DFT results

1. amorphous InZnO_x (In/Zn = 1/2), O atom (of a hydroxyl; neighbours Zn at 1.95 Å (which has 4 O), Zn at 1.99 Å (4 O), Zn at 2.04 Å (4 O); H at 1.030 Å; 1.03 Å from the defect) at interstitial H (charge +1; as a hydroxyl; nearest metals Zn at 2.4 Å, Zn at 2.6 Å, Zn at 2.6 Å, Zn at 2.6 Å and Zn at 2.7 Å): r2SCAN (remark: not checked against measurements; a learned potential made the glass; the structure isn't a minimum in HSE06; without the cell's charged background, about 0.2 eV higher per unit of positive charge; with the core hole its sign may differ) initial-state O 1s core-level shift (CLS) from the mean O binding energy in the defect-free film 0.76 eV, initial-state O 1s core-level shift (CLS) from the same atom's binding energy in the pristine structure 0.47 eV
2. amorphous In2O3 (a-In2O3), O atom (bonded to 3 In; 3.46 Å from the defect) at an O vacancy holding two H (charge 0; as two H on metals; the missing O was bonded to 4 In; nearest metals In at 2.0 Å, In at 2.1 Å, In at 2.9 Å, In at 3.2 Å and In at 3.6 Å): r2SCAN (remark: not checked against measurements; a learned potential made the glass; the structure isn't a minimum in HSE06; with the core hole its sign may differ) initial-state O 1s core-level shift (CLS) from the mean O binding energy in the defect-free film -0.40 eV, initial-state O 1s core-level shift (CLS) from the same atom's binding energy in the pristine structure -0.47 eV